According to r²SCAN with HSE06 band edges, oxygen-site chlorine (Cl(O)) in monoclinic yttrium bismuth oxide (YBiO4) (#13) (4g site (0.24, 0.06, 0.57), chemical potentials set by the decomposition products) has an E_form (E_F at midgap) of 2.39 eV.

According to r²SCAN+rVV10 with HSE06 band edges, K on Ba's site in BaYCuTe3 (Cmcm) (in the growth that favours it most) has an E_form (E_F at midgap) of -0.21 eV.

According to r²SCAN+rVV10 with HSE06 band edges, Tb incorporated on the Ge sublattice in ordered GeTe0.75Se0.25 (R3m, rhombohedral) (9b position, fractional coordinates 0.16, 0.84, 0.33, optimal growth conditions for forming the defect) has an E_form (E_F at midgap) of 0.79 eV.

According to r²SCAN with HSE06 band edges, O vacancy in La2MoO6 (I41/acd) (site 16e at 0.24 0 0.25, in the growth that favours it most) (remark: further charges may be stable) has an E_form (E_F at midgap) of -0.17 eV.

At the r²SCAN with HSE06 band edges level, arsenic-site carbon (C(As)) in cubic Al8 As7 Sb1 (#216) (24g position, fractional coordinates 0.5, 0.25, 0.25, growth environment where the defect forms most readily) shows an E_form (E_F at midgap) of 1.24 eV.

According to r²SCAN with HSE06 band edges, oxygen-site fluorine (F(O)) in rhombohedral yttrium iridium oxide (Y3IrO6) (#148) (at (0.04, 0.21, 0.4), Wyckoff 18f, defect E_form minimized over allowed chemical potentials) has an E_form (E_F at midgap) of 2.33 eV.

At the r²SCAN with HSE06 band edges level, the magnesium vacancy (V(Mg)) in orthorhombic magnesium hafnium oxide (MgHf2O5) (#63) (defect formation energy minimized over growth conditions) shows an E_form (E_F at midgap) of 1.24 eV.

At the r²SCAN+rVV10 with HSE06 band edges level, the magnesium vacancy (V(Mg)) in chalcopyrite MgGeSb2 (defect formation energy minimized over growth conditions) (remark: further charges may be stable) shows an E_form (E_F at midgap) of 0.91 eV.

According to r²SCAN with HSE06 band edges, oxygen-site carbon (C(O)) in cristobalite-type boron phosphate (defect formation energy minimized over growth conditions) has an E_form (E_F at midgap) of 4.23 eV.

According to r²SCAN with HSE06 band edges, the sulfur self-interstitial (S(i)) in tetragonal Ag1 Cu2 P1 S4 (#121) (defect formation energy minimized over growth conditions) (remark: further charges may be stable) has an E_form (E_F at midgap) of 2.01 eV.

At the r²SCAN with HSE06 band edges level, selenium-site arsenic (As(Se)) in cubic bismuth cobalt selenide (BiCoSe) (#198) (defect formation energy minimized over growth conditions) shows an E_form (E_F at midgap) of 0.47 eV.

According to r²SCAN+rVV10 with HSE06 band edges, In on Sb's site in Ba2InSbSe5 (Cmc21) (in the growth that favours it most) (remark: further charges may be stable; By its imaginary polar vibration the perfect crystal would distort at 0 K, and these numbers are for the undistorted form) has an E_form (E_F at midgap) of 0.25 eV.

At the r²SCAN with HSE06 band edges level, the oxygen vacancy (V(O)) in T-yttrium tantalate (defect formation energy minimized over growth conditions) (remark: further charges may be stable) shows an E_form (E_F at midgap) of 0.45 eV.

According to r²SCAN with HSE06 band edges, Ba vacancy in BaNbSbO6 (P-31c) (in the growth that favours it most) (remark: further charges may be stable) has an E_form (E_F at midgap) of 3.14 eV.

According to r²SCAN+rVV10 with HSE06 band edges, tellurium-site iodine (I(Te)) in tetragonal cesium sodium telluride (CsNaTe) (#129) (defect formation energy minimized over growth conditions) has an E_form (E_F at midgap) of -0.31 eV.

According to r²SCAN with HSE06 band edges, hafnium-site aluminum (Al(Hf)) in orthorhombic copper indium hafnium sulfide (CuInHfS4) (#74) (defect formation energy minimized over growth conditions) has an E_form (E_F at midgap) of 0.47 eV.

At the r²SCAN with HSE06 band edges level, the calcium self-interstitial (Ca(i)) in antiperovskite Ca3SnO (#221) (defect formation energy minimized over growth conditions) (remark: further charges may be stable) shows an E_form (E_F at midgap) of 5.26 eV.

At the r²SCAN with HSE06 band edges level, the gallium self-interstitial (Ga(i)) in rhombohedral scandium gallium oxide (Sc3GaO6) (#148) (defect formation energy minimized over growth conditions) (remark: further charges may be stable) shows an E_form (E_F at midgap) of 3.07 eV.

According to r²SCAN with HSE06 band edges, the cobalt vacancy (V(Co)) in cubic Zr-Co-Bi compound ZrCoBi (#216) (defect formation energy minimized over growth conditions) has an E_form (E_F at midgap) of 0.52 eV.

According to r²SCAN+rVV10 with HSE06 band edges, interstitial K in K3Ag3As2 (R-3m) (in the growth that favours it most) has an E_form (E_F at midgap) of 1.53 eV.

At the r²SCAN with HSE06 band edges level, strontium-site barium (Ba(Sr)) in cubic Sr(NO3)2 (strontium nitrate) (#205) (in equilibrium with the host's decomposition products) shows an E_form (E_F at midgap) of 0.23 eV.

At the r²SCAN+rVV10 with HSE06 band edges level, phosphorus-site sulfur (S(P)) in orthorhombic silicon diphosphide (#55) (Wyckoff position 4h (0.04, 0.88, 0.5), at the chemical potential limit most favourable to the defect) shows an E_form (E_F at midgap) of 0.90 eV.

At the r²SCAN+rVV10 with HSE06 band edges level, indium-site magnesium (Mg(In)) in tetragonal Ge1 In2 Se1 (#122) (defect formation energy minimized over growth conditions) shows an E_form (E_F at midgap) of 1.71 eV.

At the r²SCAN with HSE06 band edges level, calcium-site lithium (Li(Ca)) in rhombohedral Ca1 F1 N1 Sr1 (#160) (defect formation energy minimized over growth conditions) (remark: further charges may be stable) shows an E_form (E_F at midgap) of 1.04 eV.